{"compound": "orthorhombic (Pca2_1) Hf0.5Zr0.5O2(001) ferroelectric capacitor with Ti-terminated TiN(111) electrodes at zero bias", "system": "8 cation planes thick, ordered alloy, rock-salt TiN strained to fit the film, abrupt single-domain model, polarization counted from cubic fluorite, polarized from bottom to top, with one O vacancy between cation planes 2 and 3 from the bottom, on a site that is threefold in the bulk, one per 79 Å², neutral cell, planes counted from the interface that the polarization points away from", "method": "r²SCAN+rVV10", "remark": "not checked against measurements; the film became distorted at an interface", "N(EF) in cation plane 7 [per eV per cation]": 0.058, "N(EF) in cation plane 8 [per eV per cation]": 0.32}